Within DFT-HSE06, a Si dangling bond (backed by three O) with added S near the interface of SiO2 on Si(110) (4.3 Å into the amorphous SiO2 from interface 2) (remark: one site in one model; shallow levels aren't counted; a lower structure may be missing) is found to have a stable charge state at the Si VBM of 0.00 e and a stable charge state at the Si CBM of -1 e.